Calculated properties

Task: estimate the HSE06 result for N2 Te1 Zr2 in Immm, orthorhombic (+3% biaxial strain in the (001) plane).
Answer: longest distance from Te to its first shell of neighbours 3.008 Å and strain normal to the (001) plane -2.323 %

Q: What does r2SCAN+D3(BJ) give for C₁₂H₈N₂Te₄ in P1̄, triclinic?
A: The longest distance from Te to its first shell of neighbours is 2.065 Å.

Task: estimate the r2SCAN+D3(BJ) result for Hf1 S1 Te5 Zr2 in Cm, monoclinic (-1% biaxial strain in the (001) plane).
Answer: longest distance from Te to its first shell of neighbours 2.927 Å and strain normal to the (001) plane 0.662 %

Q: What does r2SCAN give for As1 Cu3 Te4 in Pmn2₁, orthorhombic (-0.75% biaxial strain in the (001) plane)?
A: The longest distance from Te to its first shell of neighbours is 2.700 Å and the strain normal to the (001) plane is 0.514 %.

Task: estimate the HSE06 result for Mg3 Se2 Sn3 Te4 in C2/m, monoclinic (+3% uniaxial strain along [001]).
Answer: longest distance from Te to its first shell of neighbours 3.356 Å

Q: What does HSE06 give for Br2 O4 Pb2 Sn1 Te1 in Amm2, orthorhombic?
A: The longest distance from Te to its first shell of neighbours is 1.993 Å.

Task: estimate the rVV10 result for C4 Te6 in P2₁/c, monoclinic (at 4 GPa).
Answer: longest distance from Te to its first shell of neighbours 2.134 Å and change in volume -13.81 %

Task: estimate the HSE06+D3 result for C₁₂H₁₂N₂Te₂ in P1̄, triclinic (at 1.5 GPa).
Answer: longest distance from Te to its first shell of neighbours 2.108 Å and change in volume -10.66 %